DFT results

Formula	Space group	Functional	net spin moment [Bohr magnetons per atom]
LaMgIO6	P312	HSE	0.00
InLiTe2	Pmc2_1, orthorhombic	r2SCAN+rVV10	0.00